First-principles data

Formula	Space group	Method	Remark	Result
Na(110) [Im-3m] on a Ho(10-11) [P63/mmc] substrate	-	r²SCAN+rVV10	-	W_sep 1.02 J/m2; closest atomic contact across the interface 3.48 angstrom; Φ(Na) − Φ(Ho) -0.381 eV
CaAg(010) [Cmcm] on top of RhF3(01-12) [R-3c]	-	r²SCAN+rVV10 with HSE06 band edges	this method failed a lab check: a barrier's change between two metals on one substrate	electron barrier height 1.51 eV; hole barrier height 1.69 eV
Au(111) [Fm-3m] on an YVO4(110) [I41/amd] substrate	-	r²SCAN+rVV10	this method failed a lab check: work of separation	W_sep 0.487 J/m2
ZnS(110) [F-43m] on a LiZnN(110) [F-43m] substrate	-	r²SCAN+rVV10	-	W_sep 0.850 J/m2; closest atomic contact across the interface 1.97 angstrom; interface dipole 0.508 eV
CuNi9Ta2	P4/mmm	r²SCAN	-	E_f -0.21 eV per atom
Pd(111) [Fm-3m] on top of MgB7(011) [Imma]	-	r²SCAN+rVV10 with HSE06 band edges	this method failed a lab check: a barrier's change between two metals on one substrate	electron barrier height 1.16 eV; hole barrier height 0.991 eV
R3m InSe(0001) on R-3c PrAlO3(0001)	-	r²SCAN+rVV10	-	W_sep 0.328 J/m2; closest atomic contact across the interface 3.09 angstrom; interface dipole -0.0798 eV
TlBr(110) [Pm-3m] grown on Ge(110) [Fd-3m]	-	r²SCAN+rVV10 with HSE06 band edges	-	barrier height for holes going from TlBr to Ge -2.17 eV; barrier height for electrons going from Ge to TlBr -0.991 eV
C(111) [Fd-3m] on a CuCrO2(1-102) [R-3m] substrate	-	r²SCAN+rVV10	-	closest atomic contact across the interface 1.45 angstrom
HfSi2/AlAs(001) stack	-	r²SCAN	-	interface energy per unit area 0.142 J/m2
Co5Fe4	I4/mmm	r²SCAN	-	computed VBM–CBM gap 0.00 eV
BaSn0.75Ti0.25O3/LaLuO3 (substrate: Ba0.5Sr0.5ZrO3(001))	-	a dielectric-dependent hybrid + spin-orbit coupling	this method failed a lab check: barrier for electrons	barrier height for electrons going from BaSn0.75Ti0.25O3 to LaLuO3 3.03 eV